[DFT (r2SCAN)] MoC [#187], interstitial Zn (Zn_i) (remark: not checked against measurements): heat of solution of Zn from bulk zinc = 6.57 eV
[RPBE on r2SCAN geometries] Mo3Si [#223], Ag at the Si position (Ag_Si) (remark: not checked against measurements): defect formation energy of dissolved Ag, chemical potentials fixed by bulk Ag and bulk Si = 2.69 eV
[optB86b-vdW on r2SCAN geometries] Ta2C [P-3m1], interstitial Mg (remark: not checked against measurements): heat of solution of Mg from bulk magnesium = 6.93 eV
[DFT (r2SCAN)] HfC [#225], B at a vacancy trap on the C sublattice, 6-fold Hf-coordinated B, relative to the defect-free host, chemical potentials of α-rhombohedral B and pure C (remark: not checked against measurements): heat of solution without zero-point correction = 1.48 eV
[DFT (r2SCAN)] Ti2AlN [P63/mmc], Fe on N's site (remark: not checked against measurements): defect formation energy of dissolved Fe, chemical potentials set by bulk Fe and N2 = 8.08 eV
[DFT (r2SCAN)] Nb4N3 [#139], interstitial Zn (Zn_i) (remark: not checked against measurements): heat of solution of Zn from bulk zinc = 3.75 eV
[PBEsol on r2SCAN geometries] additional tantalum atom in the amorphous TiN matrix, relaxation started from the biggest holes in the network, averaged over sites (remark: not checked against measurements; a learned potential made the glass; an estimate, as the glass settled further at some sites): heat of solution relative to bulk Ta = -0.34 eV
[PBEsol on r2SCAN geometries] HfB2 [#191], Al at the B position (Al_B), chemical potentials bounded by the elemental phases or spontaneous vacancy formation, competing compounds not considered (remark: not checked against measurements; may not be converged with the cell's size): solution energy of Al under Hf-rich conditions, relative to bulk Al = 2.34 eV, solution energy of Al under B-rich conditions, relative to bulk Al = 3.96 eV
[DFT (r2SCAN)] WC [#187], Bi at the W position (Bi_W) (remark: not checked against measurements): defect formation energy of dissolved Bi, chemical potentials fixed by bulk Bi and bulk W = 8.47 eV
[DFT (r2SCAN)] an extra Rh atom in amorphous SrTiO3, charge +2, Fermi level at mid-gap, mean over cells' lowest sites (remark: not checked against measurements; a learned potential made the glass): heat of solution relative to bulk Rh = 1.58 eV, insertion energy relative to an isolated Rh atom = -3.82 eV
[DFT (r2SCAN)] additional indium atom in the amorphous Ta3N5 matrix, charge state +3, EF at midgap, averaged over the lowest-energy site of each cell (remark: not checked against measurements; a learned potential made the glass): heat of solution relative to bulk In = -1.39 eV, insertion energy relative to an isolated In atom = -3.79 eV
[optB86b-vdW on r2SCAN geometries] Ta2N [#162], vanadium at the Ta position (remark: not checked against measurements): defect formation energy of dissolved V, chemical potentials fixed by bulk V and bulk Ta = 0.21 eV
[DFT (r2SCAN)] VN [P-6m2], Re on V's site, rich limits set by the pure elements or spontaneous vacancies, ignoring other compounds (remark: not checked against measurements): solution energy of Re under V-rich conditions, relative to bulk Re = 2.19 eV, solution energy of Re under N-rich conditions, relative to bulk Re = -0.52 eV
[PBE0-D3(BJ) on r2SCAN+rVV10 geometries] amorphous Y2O3, one Ar atom, at one cell's lowest site, centred 2.04 Å from the nearest atom of the undisturbed glass, closest contact Ar to O 2.91 Å (remark: not checked against measurements; a learned potential made the glass; bonds of the glass change): incorporation energy E_inc (free-gas reference, negative means bound) = 0.46 eV
[PBEsol on r2SCAN geometries] TiSi [Pnma], Ge on Si's site, rich limits set by the pure elements or spontaneous vacancies, ignoring other compounds (remark: not checked against measurements): solution energy of Ge under Ti-rich conditions, relative to bulk Ge = -1.31 eV, solution energy of Ge under Si-rich conditions, relative to bulk Ge = 0.40 eV
[r2SCAN+rVV10 on r2SCAN geometries] Fe interstitial in hydrogenated amorphous silicon carbonitride (a-SiCN:H, 39 at.% H), charge state q = 0, lowest-energy site per supercell, averaged over supercells (remark: not checked against measurements; the glass is a bond-switching model): heat of solution relative to bulk Fe = 2.03 eV, insertion energy relative to an isolated Fe atom = -2.86 eV